[r²SCAN+rVV10] ordered Sn0.5Si0.25Ge0.25O2 in Cmmm: mixing energy relative to SnGeO4 and SnSiO4 in the Cmmm structure = 0.413 meV per atom